First-principles data

formula & system & functional & remark & result \\
\hline
CC(CF3)O adsorbed on Rh(100) & - & rev-vdW-DF2 & - & shortest bond from adsorbate C to surface Rh 1.98 Å; shortest bond from adsorbate O to surface Rh 2.10 Å; longest C-C bond length within the adsorbate 1.53 Å; C-O bond length within the adsorbate 1.31 Å; C-F bond length within the adsorbate 1.35 Å \\
adsorbed Al(C$_{2}$H$_{5}$)$_{3}$ on RhAl(110) (mixed Al/Rh termination, F precoverage 9.9 nm⁻²) & periodic surface cell of 1.01 square nanometres & rev-vdW-DF2 & the surface itself rearranges; the layer rearranges into a lower form than its reference; it may split as it lands; the layer has a lower arrangement that the search missed; the search may have missed a lower arrangement of the layer; may include a further rebuilding of the surface & shortest bond from adsorbate C to surface Rh 2.25 Å; longest Al-C bond length within the adsorbate 2.48 Å; longest C-C bond length within the adsorbate 1.53 Å; C-H bond length within the adsorbate 1.16 Å \\